DFT results

crystal & symmetry & functional & result \\
\hline
Mg2Pd4Zn3 & C2/m & r2SCAN meta-GGA & ρλ product along the least favorable axis 15.9 ×10⁻¹⁶ Ω m² \\
RbPCl4 & C2/m & r2SCAN+rVV10 shifted to the HSE06 gap & refractive index at 589 nm in a direction 21° from the a axis 1.68; refractive index at 589 nm for light polarized along b 1.78; n(589 nm) at 40° from c 1.80 \\